rhombohedral Y3Bi(CN2)6 (space group R3); r²SCAN; ΔHf -0.64 eV per atom
hexagonal Ru3Al (space group P63/mmc); r²SCAN; magnetization M 0.48 μB per atom
orthorhombic Ba2ZnS3 (space group Pnma); a learned potential, on slabs that it relaxed and DFT didn't; area-weighted surface energy of the Wulff shape (MLIP-relaxed slabs, no DFT relaxation) 0.60 J m-2; fractional contribution of the dominant facet family to the Wulff surface area, using MLFF-relaxed rather than DFT-relaxed slabs 46 %; Wulff shape flatness (MLIP-relaxed slabs, no DFT relaxation) 1.02; Wulff shape elongation (MLIP-relaxed slabs, no DFT relaxation) 1.34; sphericity Ψ of the Wulff construction from slabs optimized with a machine-learned interatomic potential and not with DFT 0.89
zinc blende boron arsenide, H at an interstitial site; the study of a defect in HSE06 (with r2SCAN's lattice and size correction); donor level below the CBM (HSE06) 1.07 eV; acceptor transition level of the defect above the valence band maximum (HSE06) 1.11 eV; deepest defect level from the nearest band edge (HSE06) 0.76 eV